First-principles data

Compound	System	Method	Remark	Arrhenius activation energy of the reaction from the adsorbed state (400 °C) [eV]	Log10 of the rate constant of the reaction from the adsorbed state in s⁻¹ (400 °C)	Log10 of the reverse rate constant in s⁻¹ (400 °C)	Arrhenius activation energy of desorption of the gaseous product (400 °C) [eV]	Log10 of the rate constant of desorption of the gaseous product in s⁻¹ (400 °C)	Log10 of the reaction probability per collision (400 °C)
a-SiO2 slab with 4.1 surface OH per nm²	reaction O-H* + MoO2Cl2 → O-MoO2Cl* + HCl at a full inhibitor layer of acetylacetone (enol) (bound by Hacac → C5H7O2* + H*; 0.7 per nm²), 1.45 nm² supercell, gas pressure 10 Pa	transition-state theory on rev-vdW-DF2//r2SCAN+rVV10	not checked against measurements; one patch of a glass that a learned potential made; the slab has a lower form; with estimated vibrations	0.66	7.4	9.2	0.34	12.5	-4.0